According to rSCAN, Nb2VN3 (P-6m2) (+2.4% isotropic strain within the (0001) plane) has a mean density of states in a window of roughly ±0.4 eV centred on EF of 0.199 states/eV per atom.
According to GGA-PBE, PdCo2 (P-6m2) has a mean density of states in a window of roughly ±0.4 eV centred on EF of 1.014 states/eV per atom, a spin polarisation near the Fermi level of -66.23 % and a maximum local spin moment of 1.898 μB.
According to PBE+D3(BJ), Mo3VSe8 (Pmm2) ([001]–[010] shear strain: +4.5%) has a mean density of states in a window of roughly ±0.4 eV centred on EF of 0.283 states/eV per atom, an energy relative to the unstrained structure of 2.413 meV atom⁻¹ and a σ_shear of 0.788 GPa.
According to r²SCAN+D3(BJ), ordered TiSnS2.5Se1.5 (Pm) (lattice fixed to that of Zr2Sn2S5Se3) has a mean density of states in a window of roughly ±0.4 eV centred on EF of 0.213 states/eV per atom.
According to GGA-PBEsol, IrMn (P4/mmm) (+2.4% isotropic strain within the (001) plane) has a mean density of states in a window of roughly ±0.4 eV centred on EF of 1.012 states/eV per atom, a maximum local spin moment of 2.338 μB, an energy relative to the unstrained structure of 17.48 meV atom⁻¹ and a ⟨σ∥⟩ (tension positive) of 8.746 GPa.
At the rev-vdW-DF2 level, ordered W0.25Mo0.75N (Fmm2) shows a mean density of states in a window of roughly ±0.4 eV centred on EF of 0.447 states/eV per atom.
According to GGA-PBEsol, GeSi2C3 (C2/m) has a mean density of states in a window of roughly ±0.4 eV centred on EF of 0.175 states/eV per atom.
According to GGA-PBE, CoRh2CuAl8 (Cmmm) has a mean density of states in a window of roughly ±0.4 eV centred on EF of 0.414 states/eV per atom.
At the GGA-PBE level, Nb3AsP2 (Cm) (ε_biax = +2.25% in the (001) plane, all other strains zero) shows a mean density of states in a window of roughly ±0.4 eV centred on EF of 0.315 states/eV per atom, an energy relative to the unstrained structure of 19.53 meV atom⁻¹ and a ⟨σ∥⟩ (tension positive) of 8.262 GPa.
According to r²SCAN, W2MoReS8 (P-6m2) ([1-100]–[0001] shear strain: +4.5%) has a mean density of states in a window of roughly ±0.4 eV centred on EF of 0.206 states/eV per atom, a spin polarisation near the Fermi level of 45.86 % and a maximum local spin moment of 0.729 μB.
According to GGA-PBEsol, Ag10Cu2Sn3Sb (Pm) (+1.6% uniaxial deformation along [010]) has a mean density of states in a window of roughly ±0.4 eV centred on EF of 0.258 states/eV per atom, an energy relative to the unstrained structure of 1.214 meV atom⁻¹ and a σ (uniaxial, tension positive) of 1.272 GPa.
According to GGA-PBE, CrVSe4 (Imma) (at 2 GPa) has a mean density of states in a window of roughly ±0.4 eV centred on EF of 0.636 states/eV per atom, a spin polarisation near the Fermi level of 2.17 % and a maximum local spin moment of 2.383 μB.
According to DFT-LDA, ordered Zr0.5Ti0.5SeS (P3m1) (+0.5% isotropic strain within the (0001) plane) has a mean density of states in a window of roughly ±0.4 eV centred on EF of 0.244 states/eV per atom.
According to PW91, TiTaNbCo9 (P4mm) has a mean density of states in a window of roughly ±0.4 eV centred on EF of 1.205 states/eV per atom.
At the GGA-PBE level, Cr2WHfN4 (P3m1) (-3% isotropic strain within the (0001) plane) (remark: doubtful) shows a mean density of states in a window of roughly ±0.4 eV centred on EF of 0.471 states/eV per atom.
At the GGA-PBEsol level, SnPbSi (P3m1) shows a mean density of states in a window of roughly ±0.4 eV centred on EF of 0.276 states/eV per atom.